{"compound": "monoclinic Ag2SSe3SiZn", "space_group": "Cm", "system": "(100)-plane biaxial strain: -0.8%", "method": "HSE06 hybrid DFT", "calculated band-gap energy [eV]": 1.58}
{"compound": "c-AsB", "system": "+3.6% shear deformation between [110] and [001]", "experiment": "unstrained AsB (cubic, F-43m): band gap = 1.81 eV", "method": "HSE06 hybrid DFT", "calculated band-gap energy [eV]": 1.67}